| crystal | space group | system | theory | remark | result |
|---|---|---|---|---|---|
| Al5In2P3Sb4 | Cm, no. 8 | neutral point defect Al_P (next to 1 Al and 3 In), supercell of 42 atoms | LDA | doubtful | total spin magnetic moment of the cell 0.213 μ_B; largest single-site spin moment (m_max) 0.011 μ_B |
| Cs2NpBr6 | Fm-3m | K substituting for Cs, 1 in 8 | PBEsol | - | total spin magnetic moment of the cell 12 μ_B; largest single-site spin moment (m_max) 2.947 μ_B |
| AsGa3P2 | C2/m, no. 12 | neutral point defect v_Ga (next to 1 Ga and 3 P), supercell of 36 atoms | r2SCAN | doubtful | total spin magnetic moment of the cell 0.335 μ_B; largest single-site spin moment (m_max) 0.056 μ_B |
| IrO2 | P42/mnm | Re substituting for Ir, 1 in 8 | HSE06 | doubtful | total spin magnetic moment of the cell 0.000 μ_B |
| nickel orthosilicate | Fd-3m, no. 227 | point defect Fe_Ni, sublattice concentration 1/8 | BEEF-vdW | - | total spin magnetic moment of the cell 18 μ_B; largest single-site spin moment (m_max) 3.637 μ_B |
| Al3Ga2N8Sc3 | P3m1, no. 156 | neutral point defect v_Ga (site 1 of 2), supercell of 64 atoms | PBEsol | - | total spin magnetic moment of the cell 2.999 μ_B; largest single-site spin moment (m_max) 0.535 μ_B |
| lithium tetraiodogallate | I-4, no. 82 | neutral point defect v_Li, supercell of 48 atoms | r²SCAN+D3(BJ)-ATM | - | total spin magnetic moment of the cell 1 μ_B; largest single-site spin moment (m_max) 0.103 μ_B |
| trirutile nickel tantalate | - | point defect Au_Ta, sublattice concentration 1/8 | r²SCAN+rVV10 | - | total spin magnetic moment of the cell 8 μ_B; largest single-site spin moment (m_max) 1.692 μ_B |
| cubic Y2O3 | Ia-3 | Pd substituting for Y (site 1 of 2), 1 in 16 | optPBE-vdW | - | total spin magnetic moment of the cell 0.999 μ_B; largest single-site spin moment (m_max) 0.560 μ_B |
| lutetium orthovanadate | C2/c, no. 15 | point defect Pt_Lu, sublattice concentration 1/4 | r²SCAN+D3(BJ)-ATM | - | total spin magnetic moment of the cell 1 μ_B; largest single-site spin moment (m_max) 0.504 μ_B |
| L12 PtNi3 | Pm-3m | Rh substituting for Pt, 1 in 8 | PBEsol | doubtful | total spin magnetic moment of the cell 19.64 μ_B |
| NiO4Te | Imma, no. 74 | neutral point defect Li_i, supercell of 24 atoms | r²SCAN+rVV10 | not the ground state; doubtful: the moment doesn't fit the electron count, so bands are partly filled on this k-mesh | total spin magnetic moment of the cell 8.529 μ_B; largest single-site spin moment (m_max) 1.669 μ_B |
| CsKO2 | C2/c | neutral K vacancy, 32-atom cell | DSH | - | total spin magnetic moment of the cell 1 μ_B |
| In3N2P | P1, no. 1 | point defect Ge_N (site 3 of 4), sublattice concentration 1/8 | WC | doubtful | total spin magnetic moment of the cell 0.152 μ_B; largest single-site spin moment (m_max) 0.063 μ_B |
| Cl7Nb3Te | - | neutral point defect v_Cl (site 3 of 3) in a sheet, supercell of 33 atoms | r2SCAN | - | total spin magnetic moment of the cell 1 μ_B; largest single-site spin moment (m_max) 0.206 μ_B |
| Cl6HgMnRb2 | R-3, no. 148 | neutral point defect v_Cl, supercell of 30 atoms | TASK | not the ground state | total spin magnetic moment of the cell 13.99 μ_B; largest single-site spin moment (m_max) 4.573 μ_B |